Simulation summary

- C14H14Cl2N2OZn [P-1]: DFT (LDA) (remark: doubtful: it includes the strain energy of another functional's geometry) E_form -0.29 eV/atom